Simulation summary

* amorphous InZnO_x (In/Zn = 1/3), In atom (neighbours O at 2.11, 2.15 and 2.26 Å; H at 1.84 and 1.87 Å; nearest metal In at 3.18 Å; 1.74 Å from the defect) at an O vacancy holding two H (charge 0; as two H on metals; the missing O was bonded to 3 In and 1 Zn; nearest metals In at 1.7 Å, Zn at 2.3 Å, In at 2.4 Å, In at 2.7 Å and In at 3.6 Å): r²SCAN ΔSCF (remark: not checked against measurements; a learned potential made the glass) EB(In 3d) − ⟨EB(In 3d, defect-free film)⟩ 0.01 eV
* amorphous InZnO_x (In/Zn = 5/1), In atom (with a share of the trapped electrons; neighbours O at 2.12, 2.15 and 2.18 Å; nearest metal Zn at 2.76 Å; 1.23 Å from the defect) at an O vacancy (charge 0; the missing O was bonded to 2 In and 1 Zn; nearest metals In at 1.2 Å, In at 2.1 Å, Zn at 2.2 Å, Zn at 3.1 Å and In at 3.4 Å): r²SCAN ΔSCF (remark: not checked against measurements; a learned potential made the glass) EB(In 3d) − ⟨EB(In 3d, defect-free film)⟩ -0.02 eV
* amorphous In-Ga-Zn-O (In:Ga:Zn = 2:3:1), In atom (neighbours O at 2.08, 2.08, 2.12, 2.16 and 2.23 Å; nearest metal Ga at 3.08 Å; 2.07 Å from the defect) at an O vacancy (charge +2; the missing O was bonded to 2 In and 1 Ga; nearest metals In at 2.1 Å, In at 2.4 Å, Ga at 2.8 Å, Ga at 3.1 Å and Zn at 3.3 Å): r²SCAN ΔSCF (remark: not checked against measurements; a learned potential made the glass; includes a lasting rearrangement of the glass; without the cell's charged background, about 0.2 eV higher per unit of positive charge) EB(In 3d) − ⟨EB(In 3d, defect-free film)⟩ 0.18 eV
* amorphous In-Ga-Zn oxide (In:Ga:Zn = 2:1:1), In atom (with a share of the trapped electrons; neighbours O at 2.11, 2.16, 2.27 and 2.48 Å; nearest metal In at 2.82 Å; 3.01 Å from the defect) at an O vacancy (charge 0; the missing O was bonded to 2 In, 1 Ga and 1 Zn; nearest metals Ga at 2.2 Å, Zn at 2.2 Å, In at 2.3 Å, In at 2.6 Å and In at 3.0 Å): r²SCAN ΔSCF (remark: not checked against measurements; a learned potential made the glass; includes a lasting rearrangement of the glass) EB(In 3d) − ⟨EB(In 3d, defect-free film)⟩ -0.49 eV
* In2O3 in the amorphous phase, In atom (with a share of the trapped electrons; neighbours O at 2.15, 2.18, 2.19 and 2.32 Å; nearest metal In at 2.88 Å; 2.01 Å from the defect) at an O vacancy (charge 0; the missing O was bonded to 3 In; nearest metals In at 1.8 Å, In at 2.0 Å, In at 2.6 Å, In at 3.5 Å and In at 3.8 Å): r²SCAN ΔSCF (remark: not checked against measurements; a learned potential made the glass; the structure isn't a minimum in HSE06) EB(In 3d) − ⟨EB(In 3d, defect-free film)⟩ -0.10 eV